Calculated properties

scandium aluminum fluoride ScAlF$_{6}$ (R-3) | r²SCAN | excess enthalpy over a mechanical mixture of R-3c AlF$_{3}$ and R-3c ScF$_{3}$ -5.225 meV/atom